Simulation summary

Formula, Space group, Case, measured, Theory, Result
MnFe₃B₂, Pmmn, -, -, r²SCAN, D_calc 7.16 g/cm³; formation energy with respect to competing phases 16 meV per atom; cohesive energy 5.20 eV atom⁻¹; density of states at the Fermi level 0.39 per eV per atom
CaCuNiTe₃, P3m1, -, -, r²SCAN, D_calc 5.85 g/cm³; formation energy with respect to competing phases 227 meV per atom; cohesive energy 3.43 eV atom⁻¹; density of states at the Fermi level 0.61 per eV per atom
NbCrMnGaC₂, P6̄m2, -, -, r²SCAN, D_calc 6.94 g/cm³; formation energy with respect to competing phases 10 meV per atom; cohesive energy 5.50 eV atom⁻¹; density of states at the Fermi level 0.31 per eV per atom
Zr₂Te₃F₂, C2/m, -, -, r²SCAN+rVV10, D_calc 5.52 g/cm³; formation energy with respect to competing phases 102 meV per atom; cohesive energy 5.07 eV atom⁻¹
MgSiO₃ ilmenite, -, -, density = 3.8 g/cm³ (akimotoite), GGA-PBEsol, D_calc 3.77 g/cm³; formation energy with respect to competing phases 58 meV per atom
Mg₂Cr₅C₃, R3̄m, -, -, r²SCAN, D_calc 4.59 g/cm³; formation energy with respect to competing phases 124 meV per atom; cohesive energy 4.25 eV atom⁻¹; density of states at the Fermi level 0.34 per eV per atom
Mo2PdCu, P4/nmm, -, -, r²SCAN, D_calc 10.35 g/cm³; formation energy with respect to competing phases 20 meV per atom; cohesive energy 4.86 eV atom⁻¹; density of states at the Fermi level 0.55 per eV per atom
Li₂LaFe₄As₄, I4/mmm, -, -, r²SCAN, D_calc 5.93 g/cm³; formation energy with respect to competing phases 23 meV per atom; cohesive energy 3.98 eV atom⁻¹; density of states at the Fermi level 0.19 per eV per atom
FeIn₂Si, P2₁, -, -, r²SCAN, D_calc 6.81 g/cm³; cohesive energy 3.60 eV atom⁻¹; density of states at the Fermi level 0.42 per eV per atom
CoInO₃, P6₃mc, -, -, r²SCAN+U, D_calc 6.53 g/cm³; formation energy with respect to competing phases 115 meV per atom
Sn₃SiO₅, Pbcm, -, -, r²SCAN+rVV10, D_calc 5.65 g/cm³; formation energy with respect to competing phases 52 meV per atom; cohesive energy 5.22 eV atom⁻¹
BiNbSbSe₆, P1̄, -, -, r²SCAN+rVV10, D_calc 6.07 g/cm³; formation energy with respect to competing phases 68 meV per atom; cohesive energy 3.64 eV atom⁻¹
Ga2SbAs3, Cmc21, -, -, r²SCAN+rVV10, D_calc 5.32 g/cm³; formation energy with respect to competing phases 55 meV per atom; cohesive energy 3.25 eV atom⁻¹
Fe₃Pt₅, Ibam, -, -, r²SCAN, D_calc 16.48 g/cm³; formation energy with respect to competing phases 15 meV per atom; cohesive energy 5.60 eV atom⁻¹; density of states at the Fermi level 0.52 per eV per atom
Mg₃Sc₂N₄, Cm, ISPIN = 1, -, r²SCAN, D_calc 2.99 g/cm³; cohesive energy 4.83 eV atom⁻¹
AuGeSe3, P21/m, -, -, r²SCAN+rVV10, D_calc 6.61 g/cm³; formation energy with respect to competing phases 16 meV per atom; cohesive energy 3.40 eV atom⁻¹
ZrMoO₅, I4/mmm, -, -, r²SCAN+rVV10, D_calc 4.50 g/cm³; formation energy with respect to competing phases 205 meV per atom; cohesive energy 6.37 eV atom⁻¹
YTi15O24, Cm, -, -, r²SCAN+U, D_calc 4.28 g/cm³; formation energy with respect to competing phases 42 meV per atom
WO₂, P4₂/mnm, -, "WO2 (MoO2 type, monoclinic, P21/c): density = 10.82 g/cm³ (X-ray)", r²SCAN+U, D_calc 10.23 g/cm³; density of states at the Fermi level 0.052 per eV per atom
Zr₂SiN₄, P6₃/mmc, -, -, r²SCAN, D_calc 5.69 g/cm³; formation energy with respect to competing phases 134 meV per atom; cohesive energy 6.53 eV atom⁻¹
TiMnAs, P-62m, -, -, r²SCAN, D_calc 6.70 g/cm³; formation energy with respect to competing phases 25 meV per atom; cohesive energy 4.33 eV atom⁻¹; density of states at the Fermi level 0.52 per eV per atom
Y₂RuO₅, C2/m, -, -, r²SCAN+rVV10, D_calc 5.74 g/cm³; formation energy with respect to competing phases 29 meV per atom; cohesive energy 6.62 eV atom⁻¹
ilmenite-type TiSnO₃, -, -, -, r²SCAN+rVV10, D_calc 4.69 g/cm³; cohesive energy 5.97 eV atom⁻¹
TiGeO₄, Cmmm, -, -, r²SCAN, D_calc 5.17 g/cm³; formation energy with respect to competing phases 15 meV per atom; cohesive energy 5.88 eV atom⁻¹